Simulation summary

We ran r2SCAN on Mo8Fe (space group I4/mmm) and found that its mean Mo Bader volume is 15.6 Å3 and its mean Fe Bader volume is 12.7 Å3.
When monoclinic C13H10N4 (space group Cc, no. 9) is calculated with r2SCAN+rVV10, the mean C Bader volume is 10.0 Å3, the mean H Bader volume is 6.4 Å3 and the mean N Bader volume is 17.9 Å3.
When cubic Na2ZrOsO6 (space group Fm-3m, no. 225) is calculated with r2SCAN, the mean Na Bader volume is 9.0 Å3, the mean Zr Bader volume is 9.9 Å3, the mean Os Bader volume is 9.7 Å3 and the mean O Bader volume is 14.4 Å3.
When cubic Sc2AgAu (space group Fm-3m, no. 225) is calculated with r2SCAN, the mean Sc Bader volume is 11.5 Å3, the mean Ag Bader volume is 25.1 Å3 and the mean Au Bader volume is 30.2 Å3.
We ran r2SCAN on tetragonal LaZnAs2 (space group P4/nmm, no. 129) and found that its mean La Bader volume is 22.4 Å3, its mean Zn Bader volume is 14.4 Å3 and its mean As Bader volume is 26.2 Å3.
When Y2ScHf3N6 (space group C2/m) is calculated with r2SCAN, the mean Y Bader volume is 12.5 Å3, the mean Sc Bader volume is 9.6 Å3, the mean Hf Bader volume is 11.1 Å3 and the mean N Bader volume is 13.6 Å3.
We ran r2SCAN on monoclinic La3Co7B2 (space group C2/m, no. 12) and found that its mean La Bader volume is 19.2 Å3, its mean Co Bader volume is 13.6 Å3 and its mean B Bader volume is 8.7 Å3.
We ran r2SCAN on monoclinic FrRu(SO4)2 (space group C2/m, no. 12) and found that its mean Fr Bader volume is 40.7 Å3, its mean Ru Bader volume is 12.0 Å3, its mean S Bader volume is 3.6 Å3 and its mean O Bader volume is 15.0 Å3.